DFT results

Crystal; Space group; System; Theory; Remark; Result; observed
rock-salt LiCl; Fm-3m; +2% biaxial strain in the (111) plane; DFT-PBEsol; -; low-frequency dielectric constant 13; unstrained LiCl (Fm-3m): static permittivity = 11.05 (static)
2H-aluminium phosphide; -; -; PET-OMat-S (machine-learned potential); -; total energy per atom referenced to the zinc-blende (B3) structure 2.91 meV atom⁻¹; -
Se8Ti5Tl; C2/m; under 1 GPa; GFN1-xTB (tight binding); doubtful: it relaxed to a cell whose proportions differ from the given one's by over 8%; DOS within ~0.4 eV of EF 1.677 states/eV per atom; -
fcc iridium; -; -; DFT-PBE; -; "DOS within ~0.2 eV of EF 0.941 states/eV per atom; average electron speed at the Fermi level 7.743 10⁵ m/s; polycrystalline shear modulus in the Voigt-Reuss-Hill approximation 223.4 GPa; E_VRH 552.7 GPa; C11 587.1 GPa; C12 231.3 GPa"; shear modulus = 210 GPa (fcc, 298 K, annealed), Young's modulus = 515 GPa (fcc), C11 = 580 GPa (fcc, 298 K), C12 = 242 GPa (single crystal, 300 K)